Within DD-PBE0 on HSE06 geometries, Ag on a lattice site (Ag_{Si}) in Si (charge -2, spin 1/2, about C1 symmetry, nucleus: Si with 4 Si at 2.36 to 2.37 Å, 5.84 Å from the atom with the most spin) is found to have an atomic spin population (Voronoi partitioning) of 0.040 electrons.